Task: estimate the r2SCAN+U result for trigonal KNiAsF₆ [P3].
Answer: volume per atom 15.6 A^3/atom

Task: estimate the DFT (r2SCAN) result for Sc6Ru5Au [Immm].
Answer: unscreened Drude plasma energy 5.62 eV, minimum unscreened plasma energy over polarizations 5.45 eV, energy of the lowest plasmon mode 11.18 eV, solar absorptance αs (opaque) 42 %, visible light transmission (VLT) through a 10 nm film 33 % and width of the photon-energy range with hyperbolic dispersion 0.00 eV

Q: What does DFT (r2SCAN) give for tetragonal BaGa₄Ge₃ [P4/mmm]?
A: The volume per atom is 21.8 A^3/atom.

Q: What does DFT (r2SCAN) give for tetragonal VRuRhGe [I4̄m2]?
A: The ħω_p is 3.51 eV, the square root of the mean-square Fermi velocity is 3.38 ×10⁵ m/s, the product of resistivity and mean free path is 15.4 ×10⁻¹⁶ Ω m², the minimum plasma frequency is 2.22 eV, the Drude plasma energy (maximum over directions) is 5.20 eV and the ρλ product along the best axis is 7.81 ×10⁻¹⁶ Ω m².